DFT results

Compound	Symmetry	System	Method	Remark	Result
tetragonal RhCu	No. 129	-	MS0	-	N(E) within ~0.2 eV of E_F 0.811 states/eV per atom; average Fermi velocity 3.299 10⁵ m/s
orthorhombic BeZn4Se4Te	No. 44	-	DFT (PBEsol)	-	Voigt–Reuss–Hill shear modulus 30.28 GPa; E_VRH 78.46 GPa; polycrystalline Poisson's ratio ν (Hill average) 0.296; longitudinal wave velocity of the polycrystalline aggregate 4.424 km/s; transverse wave speed c_T in a polycrystalline solid 2.383 km/s
monoclinic Mg2Ge4TeS2Se3	No. 8	-	DFT (PBEsol)	-	average volume per atom 21.3 Å^3/atom
monoclinic Ca2Co2BSi	No. 12	-	HISS	-	N(E) within ~0.4 eV of E_F 0.314 states/eV per atom
Sc3Co6CdIn2	C2/m	-	r2SCAN+rVV10	-	N(E) within ~0.4 eV of E_F 0.645 states/eV per atom; energy of mixing ΔE_mix (reference states: ScCo2In and ScCo2Cd, both in space group P4/mmm) 16.20 meV atom⁻¹
tetragonal HfZrAu8	No. 83	-	DFT (r2SCAN)	-	lowest optical phonon frequency at Γ (imaginary shown as negative) 48.30 cm-1
tetragonal CdGa2Se4	No. 111	-	DFT (PBEsol)	-	formation energy per atom -0.57 eV/atom
tetragonal Zn2Cd3Te5	No. 119	-	DFT (PBEsol)	-	bulk modulus B 45 GPa
tetragonal Co4Ni5	No. 139	-	DFT (LDA)	-	N(E) within ~0.2 eV of E_F 1.056 states/eV per atom; spin polarisation of the electronic states near the Fermi level -67.68 %; highest spin moment of any atom 1.579 Bohr magnetons
Zr2PdIn	P4/mmm	-	DFT (PBEsol)	-	average volume per atom 19.5 Å^3/atom
tetragonal BaCd2AgSi	No. 107	-	DFT (LDA)	-	N(E) within ~0.2 eV of E_F 0.363 states/eV per atom
tetragonal BeCu2SiS4	No. 121	-	PET-OMAD-S (machine-learned potential)	without LO-TO splitting	highest phonon wavenumber at q = 0 (without LO–TO splitting) 571 cm-1
Na2PbHgCl6	R3	+0.75% uniaxial strain along [1-100]	MACE-MPA-0 (machine-learned potential)	-	average volume per atom 28.3 Å^3/atom
tetragonal TaPd	No. 129	-	DFT (r2SCAN)	-	N(E) within ~0.2 eV of E_F 0.502 states/eV per atom; average Fermi velocity 4.784 10⁵ m/s
La3PdAl3Si2	P-62m	-	hybrid DFT (HSE06)	-	lowest optical phonon frequency at Γ (imaginary shown as negative) 77.92 cm-1
rhombohedral BaPdZn2	No. 166	(0001) plane strained biaxially by +1.2%	optB88-vdW	-	lowest optical phonon frequency at Γ (imaginary shown as negative) 53.89 cm-1